DFT-r2SCAN predicts that Zn2Ni5Nb (No. 139) has a σ_abs/V for a small spherical nanoparticle in water at λ = 400–700 nm of 9.5 μm²/μm³ and a σ_abs/V for a small spherical nanoparticle in water at λ = 700–1350 nm of 2.7 μm²/μm³.
DFT-r2SCAN gives LiLaSn2 (Cmcm) a σ_abs/V for a small spherical nanoparticle in water at λ = 400–700 nm of 14 μm²/μm³ and a σ_abs/V for a small spherical nanoparticle in water at λ = 700–1350 nm of 5.5 μm²/μm³.
DFT-r2SCAN predicts that ZnPt5Te (No. 123) has a σ_abs/V for a small spherical nanoparticle in water at λ = 400–700 nm of 13 μm²/μm³ and a σ_abs/V for a small spherical nanoparticle in water at λ = 700–1350 nm of 2.2 μm²/μm³.
DFT-r2SCAN gives Y5Ru4In (P4/mmm) a σ_abs/V for a small spherical nanoparticle in water at λ = 400–700 nm of 18 μm²/μm³ and a σ_abs/V for a small spherical nanoparticle in water at λ = 700–1350 nm of 7.6 μm²/μm³.
DFT-r2SCAN gives GaRhSr (No. 62) a σ_abs/V for a small spherical nanoparticle in water at λ = 400–700 nm of 22 μm²/μm³ and a σ_abs/V for a small spherical nanoparticle in water at λ = 700–1350 nm of 6.0 μm²/μm³.
DFT-r2SCAN predicts that Al3AgZr12 (No. 123) has a σ_abs/V for a small spherical nanoparticle in water at λ = 400–700 nm of 14 μm²/μm³ and a σ_abs/V for a small spherical nanoparticle in water at λ = 700–1350 nm of 4.0 μm²/μm³.
DFT-r2SCAN predicts that Co2InGa (P4/mmm) has a σ_abs/V for a small spherical nanoparticle in water at λ = 400–700 nm of 16 μm²/μm³ and a σ_abs/V for a small spherical nanoparticle in water at λ = 700–1350 nm of 5.8 μm²/μm³.
DFT-r2SCAN gives Ga2Rh3Mg (No. 123) a σ_abs/V for a small spherical nanoparticle in water at λ = 400–700 nm of 17 μm²/μm³ and a σ_abs/V for a small spherical nanoparticle in water at λ = 700–1350 nm of 6.4 μm²/μm³.
DFT-r2SCAN predicts that Mn2MoTa3 (No. 123) has a σ_abs/V for a small spherical nanoparticle in water at λ = 400–700 nm of 8.5 μm²/μm³ and a σ_abs/V for a small spherical nanoparticle in water at λ = 700–1350 nm of 3.8 μm²/μm³.
DFT-r2SCAN gives nickel triphosphide (No. 204) a σ_abs/V for a small spherical nanoparticle in water at λ = 400–700 nm of 9.3 μm²/μm³ and a σ_abs/V for a small spherical nanoparticle in water at λ = 700–1350 nm of 6.1 μm²/μm³.
DFT-r2SCAN predicts that InCu2Y2 (No. 127) has a σ_abs/V for a small spherical nanoparticle in water at λ = 400–700 nm of 20 μm²/μm³ and a σ_abs/V for a small spherical nanoparticle in water at λ = 700–1350 nm of 6.1 μm²/μm³.
DFT-r2SCAN gives In2IrRhLa6 (No. 148) a σ_abs/V for a small spherical nanoparticle in water at λ = 400–700 nm of 20 μm²/μm³ and a σ_abs/V for a small spherical nanoparticle in water at λ = 700–1350 nm of 5.4 μm²/μm³.
DFT-r2SCAN gives Zn2Ni7Y3 (No. 166) a σ_abs/V for a small spherical nanoparticle in water at λ = 400–700 nm of 18 μm²/μm³ and a σ_abs/V for a small spherical nanoparticle in water at λ = 700–1350 nm of 4.1 μm²/μm³.
DFT-r2SCAN gives Al5Ni4Nb (No. 123) a σ_abs/V for a small spherical nanoparticle in water at λ = 400–700 nm of 18 μm²/μm³ and a σ_abs/V for a small spherical nanoparticle in water at λ = 700–1350 nm of 6.4 μm²/μm³.
DFT-r2SCAN gives AlGaMg6 (No. 38) a σ_abs/V for a small spherical nanoparticle in water at λ = 400–700 nm of 4.8 μm²/μm³ and a σ_abs/V for a small spherical nanoparticle in water at λ = 700–1350 nm of 1.4 μm²/μm³.
DFT-r2SCAN gives Sn2CuNiLa (No. 129) a σ_abs/V for a small spherical nanoparticle in water at λ = 400–700 nm of 19 μm²/μm³ and a σ_abs/V for a small spherical nanoparticle in water at λ = 700–1350 nm of 6.8 μm²/μm³.